GGA-PBEsol gives MgCaSeS [Amm2, no. 38] (-2.4% [010] uniaxial strain) a V/N of 23.1 Å^3/atom.

HSE06 gives Fe$_{2}$Sr$_{2}$OS$_{2}$Cl$_{2}$ [I4/mmm, no. 139] a magnetization M of 0.89 μ_B/atom.

r2SCAN+D3(BJ) predicts that BiSb$_{3}$Te$_{4}$I$_{4}$ [P3m1, no. 156] has an average electron effective mass of 0.43 mₑ.

GGA-PBEsol gives Sn$_{4}$BN$_{3}$ [Pm$\bar{3}$m, no. 221] a ΔH$_{f}$ of 0.44 eV/atom.